DFT results

formula; symmetry; functional; total magnetic moment per atom [μB per atom]
Nb4C3N; R-3m, no. 166; DFT (LDA); 0.00
OsTc5Re3Ge; Pmn2_1, no. 31; DFT-r2SCAN; 0.00
Ge2TeS6; C2221; r2SCAN+rVV10; 0.00
Al3Co2Mn; P-3m1, no. 164; DFT-r2SCAN; 0.77